| Formula | Space group | Functional | Remark | Result |
|---|---|---|---|---|
| RuAl7 | #69 | LDA | doubtful: the average over energy may be far from the value at the Fermi level itself, and can even change the other way | average DOS within approximately ±0.2 eV of the Fermi level 0.372 states/eV per atom |
| Sc4Cu4O4SSe3 | #99 | HSE06 | - | calculated band gap 2.43 eV |
| CuCd2AlS4 | #82 | r2SCAN+D4 | - | harmonic mean of the directional hole effective masses 0.627 m0 |
| Zr2CSn | R-3m | MACE-MPA-0 (machine-learned potential) | - | formation enthalpy -0.80 eV atom⁻¹ |